DFT results

vacuum-separated Hf₀.₅Zr₀.₅O₂ (110) slab containing 4 cation planes and constructed from the tetragonal structure (space group P42/nmc), indexed on a 3.6 × 3.6 × 5.2 Å cell, Hf and Zr in alternate planes, in-plane lattice relaxed, with areas as cut, bare, held to its symmetry / r²SCAN+rVV10 (remark: not checked against measurements; keeps its phase only while its symmetry is held) / mean interplanar spacing of cation planes 1 and 2 over both film surfaces, indexed from each surface inwards 2.632 angstrom / mean interplanar spacing of cation planes 2 and 3 over both film surfaces, indexed from each surface inwards 2.579 angstrom
vacuum-separated HfO₂ (101) slab containing 5 cation planes and constructed from the tetragonal structure (space group P42/nmc), indexed with a = 3.6 Å, b = 3.6 Å, c = 5.2 Å, 2 × (O → 2 F) per 45 Å² surface cell on each side / r²SCAN+rVV10 (remark: not checked against measurements; it may have no barrier to the lower form; only metastable) / mean interplanar spacing of cation planes 1 and 2 over both film surfaces, indexed from each surface inwards 3.023 angstrom / mean interplanar spacing of cation planes 2 and 3 over both film surfaces, indexed from each surface inwards 2.977 angstrom
a free-standing (101) film of 8 cation layers cut from non-polar orthorhombic (Pbcn) ZrO2, indexed on a 5.0 × 5.6 × 5.2 Å cell, with 3 H2O taken up on each face per 41 Å² cell / r²SCAN+rVV10 (remark: not checked against measurements; the Pbcn crystal isn't quite a minimum) / mean interplanar spacing of cation planes 1 and 2 over both film surfaces, indexed from each surface inwards 1.544 angstrom / mean interplanar spacing of cation planes 2 and 3 over both film surfaces, indexed from each surface inwards 2.002 angstrom / mean interplanar spacing of cation planes 3 and 4 over both film surfaces, indexed from each surface inwards 1.595 angstrom / mean interplanar spacing of cation planes 4 and 5 over both film surfaces, indexed from each surface inwards 1.992 angstrom